Computed values

| Compound | Case | Method | Remark | Shortest Sr–N bond length, q = 0 [Å] | off-center displacement of Sr (charge state 0) [Å] |
|---|---|---|---|---|---|
| β-Si3N4 | point defect Sr_Si | HSE | this charge state isn't settled | 2.34 | 2.32 |